Computed values

| crystal | space group | method | result |
|---|---|---|---|
| Ca3Au | Pnma | DFT-r2SCAN | ħω_p 2.87 eV; Fermi velocity vF (rms) 3.49 ×10⁵ m/s; λ × ρ0 22.5 ×10⁻¹⁶ Ω m²; plasma frequency along the direction where it is lowest 2.70 eV; maximum plasma frequency 3.11 eV; best-axis ρλ 19.4 ×10⁻¹⁶ Ω m² |
| WMo9 | P4/mmm | DFT-r2SCAN | ħω_p 7.86 eV; Fermi velocity vF (rms) 8.36 ×10⁵ m/s; λ × ρ0 7.07 ×10⁻¹⁶ Ω m²; plasma frequency along the direction where it is lowest 7.69 eV; maximum plasma frequency 7.95 eV; best-axis ρλ 6.98 ×10⁻¹⁶ Ω m² |
| Ca2LaRu | Pnma | DFT-r2SCAN | ħω_p 1.94 eV; Fermi velocity vF (rms) 2.70 ×10⁵ m/s; λ × ρ0 38.5 ×10⁻¹⁶ Ω m²; plasma frequency along the direction where it is lowest 1.63 eV; maximum plasma frequency 2.19 eV; best-axis ρλ 32.7 ×10⁻¹⁶ Ω m² |
| Ni2ZrSi | Cmcm, orthorhombic | DFT-r2SCAN | ħω_p 3.54 eV; Fermi velocity vF (rms) 3.25 ×10⁵ m/s; λ × ρ0 13.8 ×10⁻¹⁶ Ω m²; plasma frequency along the direction where it is lowest 2.69 eV; maximum plasma frequency 3.92 eV; best-axis ρλ 11.4 ×10⁻¹⁶ Ω m² |
| Hf4GaC2As | P-6m2, hexagonal | DFT-r2SCAN | ħω_p 4.34 eV; Fermi velocity vF (rms) 5.49 ×10⁵ m/s; λ × ρ0 15.0 ×10⁻¹⁶ Ω m²; plasma frequency along the direction where it is lowest 2.25 eV; maximum plasma frequency 5.07 eV; best-axis ρλ 11.0 ×10⁻¹⁶ Ω m² |
| Ba2PdAu | P21/m, monoclinic | DFT-r2SCAN | ħω_p 3.64 eV; Fermi velocity vF (rms) 5.27 ×10⁵ m/s; λ × ρ0 20.7 ×10⁻¹⁶ Ω m²; plasma frequency along the direction where it is lowest 3.17 eV; maximum plasma frequency 4.07 eV; best-axis ρλ 17.7 ×10⁻¹⁶ Ω m² |
| PdZr2S4 | Fd-3m, cubic | DFT-r2SCAN | ħω_p 0.95 eV; Fermi velocity vF (rms) 2.40 ×10⁵ m/s; λ × ρ0 140 ×10⁻¹⁶ Ω m² |
| Fe4Ir5Zn | P4/mmm | DFT-r2SCAN | ħω_p 3.33 eV; Fermi velocity vF (rms) 4.76 ×10⁵ m/s; λ × ρ0 21.8 ×10⁻¹⁶ Ω m²; plasma frequency along the direction where it is lowest 2.96 eV; maximum plasma frequency 3.50 eV; best-axis ρλ 20.5 ×10⁻¹⁶ Ω m² |
| IrPtAg | P4/nmm | DFT-r2SCAN | ħω_p 5.88 eV; Fermi velocity vF (rms) 5.78 ×10⁵ m/s; λ × ρ0 8.93 ×10⁻¹⁶ Ω m²; plasma frequency along the direction where it is lowest 4.62 eV; maximum plasma frequency 6.42 eV; best-axis ρλ 7.18 ×10⁻¹⁶ Ω m² |
| Sc6MgRu5 | Immm, orthorhombic | DFT-r2SCAN | ħω_p 4.24 eV; Fermi velocity vF (rms) 4.55 ×10⁵ m/s; λ × ρ0 13.6 ×10⁻¹⁶ Ω m²; plasma frequency along the direction where it is lowest 4.07 eV; maximum plasma frequency 4.38 eV; best-axis ρλ 13.0 ×10⁻¹⁶ Ω m² |
| Ir3Zn2Ga2 | R-3m, rhombohedral | DFT-r2SCAN | ħω_p 5.01 eV; Fermi velocity vF (rms) 5.79 ×10⁵ m/s; λ × ρ0 13.2 ×10⁻¹⁶ Ω m²; plasma frequency along the direction where it is lowest 4.32 eV; maximum plasma frequency 5.32 eV; best-axis ρλ 12.0 ×10⁻¹⁶ Ω m² |
| Ba2Pt3Zn | Pmm2, orthorhombic | DFT-r2SCAN | ħω_p 3.30 eV; Fermi velocity vF (rms) 5.13 ×10⁵ m/s; λ × ρ0 26.5 ×10⁻¹⁶ Ω m²; plasma frequency along the direction where it is lowest 2.58 eV; maximum plasma frequency 4.00 eV; best-axis ρλ 18.3 ×10⁻¹⁶ Ω m² |